Crystal & Space group & Case & Theory & net spin within the atom's Voronoi cell [electrons] \\
\hline
monoclinic HfO2 & P21/c & F on O's site next to a vacancy of O, charge -2, spin 1/2, on the O site with 4 Hf at a mean 2.20 Å and the O site with 3 Hf at a mean 2.08 Å, about C1 symmetry, nucleus: Hf with 7 O at 2.06 to 2.23 Å, 3.95 Å from the atom with the most spin & PBEsol on HSE06 geometries & 0.028 \\